With r2SCAN+rVV10, we obtain for Nb/Nb(1 ML)/Mo(110) with the overlayer pseudomorphic, single adatom (remark: the added element's arrangement is assumed) a distance to the nearest Nb atom (at the easiest hop's saddle) of 2.56 Å, a height above the clean surface's outermost atom (at the easiest hop's saddle) of 2.06 Å, a Bader charge (at the easiest hop's saddle) of -0.04 e and a magnitude of its Hirshfeld spin moment (at the easiest hop's saddle) of 1.82 μB.
Calculations on a single Cu adatom on 1 ML pseudomorphic Nb/Ta(110) with r2SCAN+rVV10 (remark: the added element's arrangement is assumed) yield a distance to the nearest Nb atom (at its lowest site) of 2.57 Å, a height above the clean surface's outermost atom (at its lowest site) of 1.93 Å, a Bader charge (at its lowest site) of -0.46 e and a magnitude of its Hirshfeld spin moment (at its lowest site) of 0.00 μB.